AM05 predicts that a (0001) film of Fe (about 8 Å thick, with Ni for the outermost Fe) has a D(E) averaged from about 0.2 eV below to about 0.2 eV above E_F of 0.986 states/eV per atom, an electron spin polarization in an energy window around E_F of 0.33 % and a largest atomic spin magnetic moment of 2.231 μ_B.
r2SCAN+rVV10 gives a sheet of GaAl3N3Sb (P3m1) (2 layers) (remark: doubtful) a D(E) averaged from about 0.2 eV below to about 0.2 eV above E_F of 0.189 states/eV per atom.
rVV10 gives As at the S position (AsS) (site 6 of 6) in TaSn4S6Se4 (No. 156) (1/18 substitution) a D(E) averaged from about 0.4 eV below to about 0.4 eV above E_F of 0.336 states/eV per atom.
SCAN predicts that AgRa2ReS2O4 (No. 139) (remark: doubtful: it includes the strain energy of another functional's geometry) has a formation energy referenced to the Fm-3m phases of AgRa2ReO6 and AgRa2ReS6 of 64.23 meV/atom.
HISS predicts that the (11-20) surface of NaSe (P63/mmc) (11.6 Å film) has a computed band-gap energy of 1.89 eV.
GGA-PBEsol predicts that Zr8MoWGe6 (No. 121) has a D(E) averaged from about 0.4 eV below to about 0.4 eV above E_F of 0.610 states/eV per atom, a shear modulus (VRH average) of 78.19 GPa, a polycrystalline Young's modulus (Hill) of 200.7 GPa, a max. Γ phonon freq. (computed cell) of 272.0 1/cm, a formation energy referenced to the I4/mcm phases of Zr4MoGe3 and Zr4WGe3 of -0.123 meV/atom and a Poisson's ratio from the Hill-averaged bulk and shear moduli of 0.283.
SevenNet-l3i5 (machine-learned potential) predicts that As at the N position (AsN) in chalcopyrite zinc tin nitride (1/16 substitution) has a ΔE_sub of 1.32 eV.
GGA-PBEsol gives Pt5Ge2 (No. 15) a D(E) averaged from about 0.4 eV below to about 0.4 eV above E_F of 0.497 states/eV per atom, a shear modulus (VRH average) of 52.29 GPa, a polycrystalline Young's modulus (Hill) of 143.9 GPa, a Poisson's ratio from the Hill-averaged bulk and shear moduli of 0.377, a polycrystalline longitudinal elastic wave velocity v_l of 3.970 km s⁻¹ and a transverse elastic wave velocity in the polycrystal of 1.767 km s⁻¹.